Simulation summary

Crystal  System  Functional  Remark  Result
H-passivated Si(111) (one H per top-layer Si) after substitution of Cl for H at 0.9 nm⁻²  recoil ejection of Cl from the surface, outermost Cl atom with 1 Cl-Si bond to the surface, recoil along the outward surface normal, 1.15 nm² cell, 0 K  r²SCAN  this method missed its lab check on differences between elements' cohesive energies  ΔE for removal of neutral Cl to infinity (all atoms frozen) 4.16 eV
α-quartz SiO2(0001) with 9.7 geminal silanols per nm²  recoil ejection of H from the surface, kick along the outward normal to the H atom, which has 1 H-O bond to the surface and is outermost, 1.44 nm² cell at 0 K  RPBE on r2SCAN geometries  not checked against measurements  ΔE for removal of neutral H to infinity (all atoms frozen) 5.44 eV